[HSE06 hybrid DFT] L12 Pt₃Co, Ta_Co defect, 1/8 substitution: N(E) within ~0.4 eV of E_F = 0.529 states/eV per atom, spin polarisation in the vicinity of the Fermi level = -1.12 %, largest atomic spin magnetic moment = 2.540 μB
[DFT (PBEsol)] Ag₂Y₃Si₄ (C2/m, no. 12): N(E) within ~0.4 eV of E_F = 0.377 states/eV per atom